Calculated properties

## CuAlTe₂ in Pmn2₁
SevenNet-0 (machine-learned potential) results
E_form: -0.3 eV/atom

## Au₅Li₄ in I4/mmm
PET-MAD-S 1.6 (machine-learned potential) results
cell volume per atom: 16 A^3/atom

## MnFeCo₃Pd₃ in P4mm, at the lattice parameters of MnFeCo₃Ni₃
SCAN results
electronic DOS in a window of about ±0.2 eV centered on the Fermi energy: 0.623 states/eV per atom
spin polarisation of the electronic states near the Fermi level: -13.12 %
max. atomic spin moment ms: 3.180 μB

## SnHfSSe3 in Pm, on the lattice of SnTiSSe3
rVV10 results
bulk modulus: 45 GPa

## PuNi2Si2 in I4/mmm
r2SCAN results
net spin moment: 0.0 μB/atom

## Ru2NiPdSi2 in P4/mmm
r2SCAN results
E_form: -0.3 eV/atom

## BaSrPbF₆ in Imm2, +2% [100] uniaxial strain
PBEsol results
strain energy: 1.262 meV per atom
σ_uniaxial (tensile > 0): 1.395 GPa

## Lu₃Co₂Zn in P4/mmm
LDA+U results
net spin moment: 0.0 μB/atom